DFT results

Compound	Space group	System	Theory	Remark	Result
Si0.75Ge0.25(110) strained to Si, with nitrided SiO2 on top	-	O atom (bonded to 2 Si at 1.61 to 1.68 Å with an angle of 148°; 3.4 Å from the defect's centre; 0.5 Å into the amorphous SiO2 from the interface) at a Si dangling bond (backed by two Si and one Ge) (charge -1; 0.6 Å into the Si0.75Ge0.25 from the interface) in a stack	r²SCAN ΔSCF on HSE06 geometries	atoms' shifts narrowly missed their lab check; one small model of the interface	XPS binding-energy shift of O 1s from the same atom's defect-free value -0.54 eV
IrSi	Pnma	Fe migration by the interstitial mechanism, axes b < a < c	r2SCAN	-	iron Bader net charge in the minimum-energy state -0.20 e; m_Fe, lowest-energy state 1.79 μB; relaxation volume in the lowest-energy state 12.2 Å^3; shortest Fe–Si interatomic distance in the most stable configuration 2.19 angstrom; shortest Fe–Ir interatomic distance in the most stable configuration 2.50 angstrom
clean TiN(100)	-	O atom (in C3H7O; bonded to C, and to Ti of the surface) of the adsorbed product of the step Ti(OiPr)4 → Ti(OiPr)3* + OiPr*, θ = 0.86 nm⁻²	PBEsol ΔSCF on r²SCAN+rVV10 geometries	not checked against measurements; not fully relaxed in its magnetic state; the product may have lower forms; the hole is probably overscreened in this small cell	core-level O 1s binding-energy shift (relative to O bonded to C and Ti in gaseous Ti(OiPr)4, after adding the adsorbate-free surface's work function) -2.19 eV
ZrO2:Sr (Pca2₁, 6.25% cation-site substitution, 3.12% of O sites vacant for charge balance)	-	film constrained in plane to the (111) net of the polar phase, biaxially strained by -2%, own lowest-energy orientation, alloy modeled by one Zr30Sr2O62 SQS	HSE06 on r²SCAN+rVV10 geometries	not checked against measurements	energy of the highest filled state with respect to the polar Pca2_1 film's, with the anions as the alignment reference 0.00 eV; ΔEC relative to the polar Pca21 film (aligned at the anions) 0.00 eV
cubic GaAs	-	gallium antisite on the arsenic site paired with an arsenic vacancy, net magnetization 1 μB (q = 0), 0 μB (q = -1), metastable geometry for q = -1	HISS	-	mass-weighted displacement ΔQ between charge states 0 and -1 3.72 amu^½ Å; largest single-atom relaxation between charge states 0 and -1 0.26 angstrom
SiO2/Si(001) (model 2)	-	Si dangling bond (backed by three Si, a centre of the Pb family) near the interface, 1.2 Å into the Si from interface 2, total charge 0, reaction: Si-H + NH3 → Si-NH2 + H2	HISS	one path at one site in one model; the bonds that change differ from those named; not checked against measurements	initial state (IS) energy with the noninteracting neutral passivated defect and NH3 gas molecule as the reference 0.17 eV; energy of the transition state with respect to a lone neutral passivated site and a free NH3 molecule 2.38 eV
amorphous indium gallium oxide with an atomic In:Ga ratio of 1:1	-	In atom (bonded to 5 O at 2.03 to 2.23 Å), sample 5, generated by quenching, no defect introduced	LAK on r²SCAN geometries	such values missed their lab check, which had only other elements; a learned potential made the glass	¹¹⁵In quadrupolar coupling constant C_Q -125 MHz
Sn on Ga's site near the interface of amorphous Al2O3 on β-Ga2O3(-201)	-	0.5 Å on the β-Ga2O3 side of interface 1	TASK	one site in one model; a metastable level in HSE06; the same calculation in HSE06 missed its lab check	ε(0/-1) − E_VBM(β-Ga2O3) 3.99 eV
amorphous indium zinc oxide with an atomic In:Zn ratio of 2:1	-	O atom (bonded to 3 In and 1 Zn; 3.60 Å from the defect) at an O vacancy holding one H (charge +1; as H on metal; the missing O was bonded to 3 In; nearest metals In at 1.7 Å, In at 2.0 Å, In at 3.3 Å, Zn at 3.5 Å and In at 3.6 Å)	HSE06 on r²SCAN geometries	such values missed their lab check; a learned potential made the glass; includes a lasting rearrangement of the glass	¹⁷O quadrupole coupling constant (C_Q) -2.62 MHz
Zr–O bond cleavage in Zr(OH)3-OZr(OH)3 (a cluster model of ZrO2) by H3PO4 in aqueous solution	-	microsolvated by 4 additional H2O, etchant at 1 M, associative route (new group binds the metal first), not the lowest identified	PBE0-D3(BJ)/SMD//B3LYP-D4	this method missed its lab check; the metal has fewer neighbors than in many solids, so may react far more easily than its film; the metal may hold too few waters; ωB97M-V's barriers on metals are below measured ones; forms with a further bridge, which can be much lower, were left out	effective activation Gibbs energy at 25 °C (maximum rise above the lowest preceding minimum, reactants included) 58.1 kJ/mol
In-Ga-Zn oxide (amorphous, 1:4:1 metal atomic ratio)	-	Ga atom (bonded to 5 O; to 4 O without the defect; 4.00 Å from the defect) at interstitial H (charge -1; as H on metal; nearest metals Zn at 1.7 Å, Zn at 1.7 Å, Ga at 2.6 Å, Ga at 3.1 Å and In at 3.3 Å)	r2SCAN	such values missed their lab check; a learned potential made the glass; usually not the lowest form at this charge	⁷¹Ga C_Q -12.7 MHz; asymmetry parameter η of the electric field gradient tensor 0.59
initially clean Ge(100)-p(2×2) (asymmetric dimers) with 3.1 Cl/nm² added	-	recoil ejection of Cl from the surface, outermost Cl coordinated to 1 Ge of the surface, kicked straight out along the normal, lateral cell area 1.28 nm², 0 K	r2SCAN	-	initial length of the Cl–Ge bond to the surface 2.17 angstrom; atoms-in-molecules (AIM) charge on the kicked Cl before the impulse -0.52 e
an extra La atom in amorphous Hf41Si11N48	-	relaxed from the largest voids, mean over sites	r2SCAN	a learned potential made the glass	Bader charge of La at rest 1.59 e; Bader volume of La at rest 19.7 Å^3; local magnetic moment of La in the relaxed position 0 μB; minimum interatomic distance to La at its resting site 2.44 angstrom
Ta2N	P-31m	P trapped at a vacancy of N, the lowest of the inequivalent N sites	r2SCAN	not checked against measurements; the lowest interstitial has a host atom off its site, which may take a high barrier to reach; in the undisturbed crystal it would dissolve less, bind to vacancies more strongly and perhaps move faster	common logarithm of the vacancy content per matrix atom that puts half of the P in P–vacancy complexes at 100 °C -31.6; common logarithm of the vacancy content per matrix atom that puts half of the P in P–vacancy complexes at 400 °C -17.5; common logarithm of the vacancy content per matrix atom that puts half of the P in P–vacancy complexes at 800 °C -10.9
GaAlSb2 (gallium aluminum antimonide)	P-4m2, tetragonal	interstitial boron atom, chemically ordered alloy	r²SCAN+rVV10 with HSE06 band edges	a lower state may be missing; a further charge may be stable	lowest thermodynamically stable charge state -1 e
amorphous gallium zinc oxide with an atomic Ga:Zn ratio of 2:1	-	O atom (bonded to 2 Ga and 2 Zn; 2.74 Å from the defect) at an O vacancy holding one H (charge -1; as H on metal; the missing O was bonded to 3 Ga; nearest metals Ga at 1.7 Å, Ga at 1.8 Å, Ga at 2.2 Å, Zn at 2.9 Å and Ga at 3.1 Å)	LAK on r²SCAN geometries	such values missed their lab check; a learned potential made the glass; metals trap two of the electrons	¹⁷O quadrupole coupling constant (C_Q) 2.44 MHz
freestanding (011)-oriented ZrO2 thin film 8 cation layers thick, cut from the ferroelectric orthorhombic Pca2_1 phase	-	unpassivated film, in-plane lattice biaxially strained by -1.5%, c is the polar axis	r²SCAN+rVV10	not checked against measurements; it may have no barrier to the lower form; only metastable	cation layer 1 effective coordination number (layers numbered from the +P face) 4.6; cation layer 2 effective coordination number (layers numbered from the +P face) 6.3; cation layer 3 effective coordination number (layers numbered from the +P face) 6.6; cation layer 4 effective coordination number (layers numbered from the +P face) 6.6; cation layer 5 effective coordination number (layers numbered from the +P face) 6.4; cation layer 6 effective coordination number (layers numbered from the +P face) 6.6
otherwise H-covered Si(110)	-	reaction GeCl3* + H* → GeCl2* + HCl(g) (elimination from an adsorbed fragment; the group's Cl leaves with the other site's H, and its Ge atom bonds to that site) at two bonded surface atoms (Ge-GeCl3 and Ge-H), 1.25 nm² cell	HSE06-D3(BJ)//r²SCAN+rVV10	not checked against measurements; the saddle may be that of another motion	energy barrier 1.98 eV; reverse barrier from the adsorbed products 0.17 eV; overall barrier for reaction and desorption, taken as the largest uphill energy difference from any earlier to any later state 2.08 eV
(-111) face of β-ZrF4	-	reaction Zr* + 4 F* + 2 SiH4(g) → Zr vacancy + ZrH2F2(g) + 2 SiH3F(g) at a top Zr atom (originally bonded to 6 F), 1.80 nm² surface cell	ωB97M-V//r²SCAN+rVV10	r2SCAN+rVV10 missed its lab check on which materials etch	net reaction energy per atom removed 4.90 eV
bare non-crystalline InGaZnO4	-	C atom (in a molecule with no bond to the surface; bonded to 3 H and Si; C-Si 1.86 Å; one of 3 alike) of intact adsorbed SiMe4, θ = 0.86 nm⁻²	r²SCAN on r²SCAN+rVV10 geometries	one small patch, and a learned potential made the glass	Bader effective charge of carbon in the ground state -0.75 e; final-state Bader charge of C, including the core-hole charge -1.38 e; adsorbate's uptake of Bader electrons in response to core ionisation (overstates the charge transfer) 0.09; spread of the C 1s initial-state shifts across like atoms (highest minus lowest) 0.14 eV
rutile TiO2	P42/mnm	Mn on Ti's site, charge +1, spin 2, about C1 symmetry, nucleus: O with 3 Ti at 1.94 to 1.99 Å, 4.13 Å from the atom with the most spin, mean of 4 alike	HSE06	a lower, rearranged state exists	isotropic part of the ¹⁷O hyperfine tensor -1.15 MHz; anisotropic ¹⁷O hyperfine coupling constant b (A∥ = a + 2b) -1.10 MHz; ¹⁷O quadrupolar coupling constant CQ 1.77 MHz; ηQ 0.85; spin density integrated over the atom's Voronoi cell 0.022 electrons; PAW-sphere s spin population of the atom 0.001 electrons
CeO2 (cerium oxide)	Fm-3m, cubic	brittle cleavage parallel to the (110) crystallographic plane, C1 (fluorite) structure, split between adjacent atomic planes spaced 1.92 Å, Ce and O in the top layer of each half	r2SCAN	not checked against measurements	rigid decohesion energy (sum over both surfaces, no relaxation) 2.98 J m-2; maximum traction under rigid separation 20.3 GPa; opening displacement at peak traction 0.52 angstrom; unrelaxed work of separation per bond broken 0.49 eV
pristine tungsten (110) substrate	-	O atom (bonded to C and Si, and to W of the surface; one of 2 alike) of intact adsorbed Si(OEt)4, θ = 0.88 nm⁻²	RPBE ΔSCF on r²SCAN+rVV10 geometries	its lab check passed, but had no case like this; partly dissociated, with a bond stretched by over 18%; at best metastable, as a reacted form is lower	binding energy of the O 1s photoemission line (zero at the Fermi level, calibrated using one measured line) 532.15 eV
bare monoclinic HfO2(-111)	-	F atom (bonded to Cl, and to Hf of the surface; F-Cl 1.93 Å, F-surface Hf 2.20 Å) of intact adsorbed ClF3, coverage 0.76 per nm²	r²SCAN ΔSCF on r²SCAN+rVV10 geometries	not checked against measurements; at best metastable, as a reacted form is lower; less sure, as electrons probably drifted into a level that the hole pulls down	F 1s BE relative to that of F bound to Cl in ClF3 vapor (1.71 Å from the adjacent heavy atom) -2.41 eV; final-state (screening) part of the F 1s shift (relative to F bonded to Cl in gaseous ClF3, 1.71 Å from its heavy neighbour) -2.24 eV
4L GaS (AbbA/CaaC/AbbA/BccB)	-	registry given bottom first, anions in caps	rev-vdW-DF2	not checked against measurements	valence-band maximum (VBM) vs. vacuum above the slab -5.938 eV; conduction band minimum relative to the top vacuum level -4.188 eV
distorted, bare (100) slab of cubic TaN	-	intact adsorbed W(NtBu)2(NMe2)2, θ = 0.65 nm⁻²	r²SCAN on r²SCAN+rVV10 geometries	the thin slab distorts; the surface is metastable, as it has a lower form; at best metastable, as a reacted form is lower; a bond of the surface opens	adsorbate-modified work function 2.81 eV
V2AlC (vanadium aluminum carbide)	P6_3/mmc, hexagonal	platinum hopping between interstitial positions	r2SCAN	-	m_Pt, lowest-energy state 0 μB; relaxation volume in the lowest-energy state 19.7 Å^3; shortest Pt–Al interatomic distance in the most stable configuration 2.22 angstrom; shortest Pt–V interatomic distance in the most stable configuration 2.73 angstrom
HCOOH(ads) → HCOO(ads) + H(ads) on Ru(10-15) at an O precoverage of 8.9 nm⁻²	-	surface cell area 1.35 nm²	RPBE//rev-vdW-DF2	the layer rearranges into a higher form than its reference, and a lower one may exist; the search may have missed a lower arrangement of the layer; any barrier to entering the layer is left out	transition-state energy relative to the gas-phase reactant 0.78 eV
2H-WS2	P6_3/mmc, hexagonal	molybdenum dopant on a tungsten site paired with an interstitial hydrogen atom, 2H polytype, at the measured lattice, charge -1, Cs symmetry, atom: the defect's H, with 1 S as neighbours	r2SCAN	-	single-atom spring constant k_max along the stiffest direction with all other atoms clamped 10.6 eV/Å²; on-site force constant along the intermediate principal axis (all other atoms fixed) 2.50 eV/Å²; on-site force constant along the softest direction (all other atoms fixed) 1.91 eV/Å²; harmonic ZPE(H) − ZPE(D) 58 meV
pristine Mo(110) slab	-	band of the Mo-F stretch of F bonded to Mo and W (one mode per cell) at the reacting site before the step WF4* → WF3* + F* (earlier: WF6 dissociates at its bond to F, then the fragment gives F to the face), cell area 1.1 nm²	rev-vdW-DF2	not checked against measurements	IIR per cell (E ⊥ surface) 1.9 km/mol
β-Ga2O3	-	lithium dopant on a gallium site paired with a sulfur dopant on an oxygen site, charge -1, spin 1/2, on the Ga site with 4 O at a mean 1.84 Å and the O site with 3 Ga at a mean 1.91 Å, about Cs symmetry, nucleus: Ga with 4 O at 1.79 to 1.88 Å, 3.36 Å from the atom with the most spin, mean of 2 alike	HSE06	this charge is never the stable one	⁶⁹Ga quadrupole coupling constant 23.0 MHz; ηQ 0.81; spin density integrated over the atom's Voronoi cell -0.001 electrons; PAW-sphere s spin population of the atom -0.001 electrons; PAW-sphere p spin population of the atom -0.001 electrons
alpha-Al2O3	-	hafnium dopant on an aluminum site paired with a zirconium dopant on an aluminum site, charge 0, atom: O with 2 Al at 1.83 to 1.84 Å, 1 Hf at 2.15 Å and 1 Zr at 2.19 Å, 2.1 Å from the defect	r2SCAN	-	ground-state partial charge on oxygen from Bader analysis -1.54 e; change in O Bader charge relative to the perfect crystal 0.13 e